- RhCoPtAl3 (P4mm): DFT (PBE) cell length a 2.999 angstrom, unit-cell edge length c 8.901 angstrom, density 9.081 g/cm³, average distance from each atom to its closest neighbor 2.555 angstrom
- Co4Ni4Si3Ge (Pm), -1% [010] uniaxial strain: DFT (PBE) cell length a 5.033 angstrom, b-axis lattice constant 3.694 angstrom, unit-cell edge length c 7.131 angstrom, density 7.859 g/cm³, average distance from each atom to its closest neighbor 2.312 angstrom, shortest Si–neighbor distance in the first coordination shell 2.257 angstrom